| formula | symmetry | system | functional | remark | result |
|---|---|---|---|---|---|
| monoclinic ordered Cd0.5Zn0.5O | C2/m | - | MACE-MPA-0 (machine-learned potential) | - | atomic volume 11.8 Å³/atom |
| 3R-ScCuO2 | - | Ag substitutional on Sc, 14.3% Ag | DFT (r2SCAN) | - | total magnetic moment per cell 2 Bohr magnetons; largest atomic spin magnetic moment 0.445 Bohr magnetons |
| Ti2Nb3N5 | C2/m | (001) surface, 19.4 Å film | DFT (r2SCAN) | - | calculated band gap 0.00 eV |
| LaRuIrB2 | I-4m2 | - | r²SCAN+SOC | - | D(E) averaged from about 0.4 eV below to about 0.4 eV above EF 0.335 states/eV per atom |
| Ga7AlSe5S3 | P3m1 | In substituting for Ga (site 4 of 7), 1 in 21 | r²SCAN+rVV10 | - | substitution energy 0.11 eV |
| tetragonal NdNiSb2 (100) | P4/nmm | 4.3 Å film | DFT (PBEsol) | - | mean nearest-neighbor separation 2.652 Å; geometric slab thickness excluding atomic radii 3.059 Å; shortest interatomic contact 2.506 Å |
| tetragonal ordered GaP0.5Sb0.5 | I-42d | As substitutional on P, 1 in 10 | r²SCAN+SOC | doubtful: it includes the strain energy of another functional's geometry | substitution energy 0.08 eV |
| tetragonal Sr3BeN2O | P4/mmm | Ga substitutional on Be, 1 in 4 | DFT (r2SCAN) | - | cell parameter a 3.782 Å; lattice parameter c 8.588 Å; average nearest-neighbor distance at the 2-coordinate dopant site 1.791 Å; relative change in volume per atom 2.130 % |